Zr2Pd2Cu2GaAl (space group No. 115), neutral palladium antisite on the gallium site, calculated in a cell of 32 atoms by GGA-PBEsol -> density of states within about 0.4 eV of the Fermi level 0.498 states/eV per atom
SnGe5Si2 (space group P3m1), As substituting for Si (site 3 of 4), 25% As by r²SCAN -> density of states within about 0.4 eV of the Fermi level 0.168 states/eV per atom
PdNb2Te5Se (space group Cm) by HSE -> density of states within about 0.4 eV of the Fermi level 0.196 states/eV per atom
Sr2MgIr4Ge3 (space group No. 115), lithium-on-magnesium substitution, substituted fraction x = 1/4 by GGA-PBEsol -> density of states within about 0.4 eV of the Fermi level 0.371 states/eV per atom
ZrTiPd (space group No. 129) by GGA-PBEsol -> density of states within about 0.4 eV of the Fermi level 0.839 states/eV per atom
Sr2NiPt5Ga8 (space group No. 74), widely separated impurity pair by r²SCAN -> density of states within about 0.4 eV of the Fermi level 0.406 states/eV per atom, interaction energy of the pair (negative for attraction) -0.033 eV
GeSi4C4Sn (space group No. 8) by r²SCAN-L -> density of states within about 0.4 eV of the Fermi level 0.103 states/eV per atom
rock-salt HfC (space group Fm-3m) by rVV10 -> density of states within about 0.4 eV of the Fermi level 0.139 states/eV per atom
TiNb4WC4 (space group No. 2), neutral niobium vacancy (site 2 of 2), calculated in a cell of 30 atoms by SCAN+rVV10 -> density of states within about 0.4 eV of the Fermi level 0.373 states/eV per atom
Sr2MgAg4Ga3 (space group No. 115) by r²SCAN -> density of states within about 0.4 eV of the Fermi level 0.487 states/eV per atom
HfTa2Nb3N6 (space group No. 187), sulfur-on-nitrogen substitution (next to 6 Nb), substituted fraction x = 1/24 by HSE -> density of states within about 0.4 eV of the Fermi level 0.161 states/eV per atom
RuCoCu2 (space group No. 123), silver-on-ruthenium substitution, substituted fraction x = 1/9 by HSE03 -> density of states within about 0.4 eV of the Fermi level 0.487 states/eV per atom, spin polarisation near the Fermi level -18.44 %, largest spin moment on one atom 2.257 μB